Computed values

Q: What does DFT-HSE06 give for a defect pair of a Mn-for-Ga substitution and a N vacancy in GaN (charge +1, spin 2, about Cs symmetry, nucleus: Ga with 4 N at 1.93 to 1.95 Å, 3.23 Å from the atom with the most spin, mean of 2 alike)?
A: The nuclear quadrupole coupling constant (NQCC) of gallium-69 is -4.04 MHz, the EFG asymmetry parameter η is 0.52, the ∫(ρ↑ − ρ↓) dV over the atom's Voronoi cell is 0.013 electrons, the spin-up minus spin-down s occupation in the atom's PAW sphere is 0.004 electrons, the p-projected spin magnetization within the atom's PAW sphere is 0.007 electrons and the integrated d spin density inside the atomic PAW sphere is 0.003 electrons.